First-principles data

Within vdW-DF2, the TDMAZ precursor adsorbed on clean Cu(100) (coverage 0.99 per nm², intact) is found to have a shortest bond from adsorbate Zr to surface Cu of 3.17 Å.